Calculated properties

transition-state theory on HSE06-D3(BJ)//r2SCAN+rVV10 gives the reaction SiH2Cl2(g) → SiHCl2* + H* (dissociative adsorption) at the two atoms of one dimer (bare Si and bare Si) on bare Si(001)-(2×1) surface, biaxial strain +3.0% (lateral cell area of 2.51 nm²) (remark: r2SCAN+rVV10 missed its lab check on barriers) a log10 of the rate coefficient in s⁻¹ for crossing the barrier out of the adsorbed state at 800 °C of 10.8 and a log10 of the rate coefficient in s⁻¹ for crossing the barrier out of the adsorbed state at 1000 °C of 10.9.